DFT results

[RPBE] Ni3RhGe4(012) (P2_1/m), non-spin-polarized: work function Φ = 4.43 eV
[r2SCAN meta-GGA] Ni2PdP(010) (Cmcm), non-spin-polarized: work function Φ = 4.64 eV